At the PET-OMat-S (machine-learned potential) level, Sr₂PtAuN (No. 123) shows a shear modulus (Hill average) of 28.86 GPa, a Young's modulus (Hill average) of 75.51 GPa, an elastic constant C11 of 97.27 GPa, an elastic constant C12 of 23.77 GPa, an elastic constant C13 of 43.18 GPa and an elastic constant C33 of 236.2 GPa.
According to MS0, Sn₂Ge₃C (No. 156) (biaxial ε∥ = +2.4%, (101̄0) plane) has a density of states within about 0.2 eV of the Fermi level of 0.102 states/eV per atom.
According to rev-vdW-DF2, Ta3Ru4Cu (Pmmm) (+4.5% uniaxial strain along [001]) has a calculated band gap of 0.00 eV.
At the CHGNet 0.3.0 (machine-learned potential) level, Ga4PSb3 (Cm) (-2.4% biaxial strain in the (001) plane, other dimensions held) shows an energy relative to the unstrained cell of 9.596 meV/atom and a mean in-plane stress, positive in tension of -2.441 GPa.
At the r²SCAN level, MgCd₂ZnSe₄ (No. 111) shows an electron effective mass of 0.14 electron masses.
According to HSE, LaNiBi (No. 216) (shear strain of +3.6% between the [001] and [110] directions) has a mean distance to the nearest neighbour of 2.847 Å, a shortest distance from Bi to its first shell of neighbours of 2.836 Å and a longest distance from Bi to its first shell of neighbours of 2.963 Å.
At the HSE level, SrCu2O3 (Pmmn) (-0.5% uniaxial strain along [001]) shows a density of states within about 0.4 eV of the Fermi level of 0.232 states/eV per atom, an energy relative to the unstrained cell of 0.120 meV/atom and a uniaxial stress, positive in tension of -0.518 GPa.
At the r²SCAN+D3(BJ) level, AlIn₂GaTe₂SeS (No. 8) shows a hole mass (harmonic mean over directions) of 0.391 m_e, a highest zone-centre vibration of the computed cell of 372.8 cm⁻¹ and an energy of mixing from In3GaTe2SeS and Al3GaTe2SeS in the Cm structure of 3.385 meV/atom.
At the GGA-PBEsol level, Ba₂Pb₃SnS₆ (No. 5) (remark: doubtful) shows a hole mass (harmonic mean over directions) of 0.249 m_e.
According to r²SCAN, SrCaMgTe3 (C2/c) has a lowest optical phonon at the zone centre (negative if imaginary) of -75.66 cm⁻¹.
At the GGA-PBEsol level, Cr₂SiMoC₄ (No. 156) shows a density of states within about 0.2 eV of the Fermi level of 0.776 states/eV per atom, a spin polarisation near the Fermi level of 23.47 % and a largest spin moment on one atom of 1.236 μB.
According to PET-OMat-S (machine-learned potential), TaPd₂Cu (No. 139) has a volume of 14.9 Å³ per atom.
According to BEEF-vdW, Sc₃Tl₂InTe₆ (No. 12) has an energy of mixing from ScInTe2 and ScTlTe2 in the R-3m structure of 0.534 meV/atom.
According to PET-OMAD-S+D3(BJ) (machine-learned potential), InSbSSe₂ (No. 156) (shear strain of +4.5% between the [112̄0] and [11̄00] directions) has a lowest optical phonon at the zone centre (negative if imaginary) of 44.27 cm⁻¹.
According to HSE12s, Be₂Cd₂STe₃ (No. 25) (same cell size and shape as Be₂Hg₂STe₃) has a calculated smallest direct gap of 1.902 eV.
According to GGA-PBEsol, BaIn₂O₄ (No. 141) has a formation energy of -1.93 eV per atom.
According to mBEEF, YMoN₃ (No. 63) has a formation energy of -1.07 eV per atom.
At the GGA-PBEsol level, Ba₂Zn₃Sn (No. 25) shows a volume of 28.9 Å³ per atom.
At the r²SCAN+rVV10 level, nickel perrhenate (No. 164) shows a hole mass (harmonic mean over directions) of 3.390 m_e and a largest spin moment on one atom of 1.707 μB.
At the r²SCAN+SOC level, RbK₃Na₂As₂ (No. 156) shows a volume of 33.2 Å³ per atom.
According to r²SCAN, B3As2Sb (I-4m2) has a calculated smallest direct gap of 1.033 eV.
According to HSE, RbLiO (No. 129) (same cell size and shape as KLiO) has a calculated smallest direct gap of 4.732 eV.
At the PET-OMat-S (machine-learned potential) level, Co2CuAl (I4/mmm) shows a shear modulus (Hill average) of 62.70 GPa, a Young's modulus (Hill average) of 166.1 GPa, an elastic constant C11 of 217.2 GPa, an elastic constant C12 of 144.3 GPa, an elastic constant C13 of 133.4 GPa and an elastic constant C33 of 178.2 GPa.
According to LDA, RbK₃N₄F₂ (No. 8) (under 15 GPa) has a density of states within about 0.2 eV of the Fermi level of 0.303 states/eV per atom.
At the PET-OMAD-S+D3(BJ) (machine-learned potential) level, Mg2SeCl2 (P-3m1) shows a lowest optical phonon at the zone centre (negative if imaginary) of 101.7 cm⁻¹, a mean lattice thermal conductivity at 300 K of 4.534 W/(m K), a lattice thermal conductivity across the c axis at 300 K of 6.128 W/(m K), a lattice thermal conductivity along the c axis at 300 K of 1.346 W/(m K) and a mean lattice thermal conductivity at 300 K with a single isotope of each element of 4.630 W/(m K).
At the MACE-MPA-0 (machine-learned potential) level, PbLa₂SnO₆ (No. 146) shows a lowest optical phonon at the zone centre (negative if imaginary) of 80.29 cm⁻¹.
At the LDA level, ZrVRu₂ (No. 123) shows a density of states within about 0.2 eV of the Fermi level of 1.257 states/eV per atom and a mean Fermi velocity of 2.162 10⁵ m/s.
At the mBEEF level, TiAu4 (I4/m) shows a volume of 16.5 Å³ per atom.
At the HSE level, AuGeAs (No. 156) shows a density of states within about 0.2 eV of the Fermi level of 0.350 states/eV per atom and a mean Fermi velocity of 11.41 10⁵ m/s.
At the r²SCAN+rVV10 level, Nb₃Te₂ (No. 139) (biaxial ε∥ = +1%, (001) plane) shows a density of states within about 0.2 eV of the Fermi level of 0.488 states/eV per atom.
According to HSE, La₂NiSb (No. 38) has a lowest optical phonon at the zone centre (negative if imaginary) of 50.94 cm⁻¹.
According to HSE06+BSE, YScSbAsO₈ (No. 119) has a binding energy of the lowest direct exciton of 0.942 eV, an energy of the lowest bright exciton of 4.123 eV and a refractive index at 589 nm with excitons of 1.989.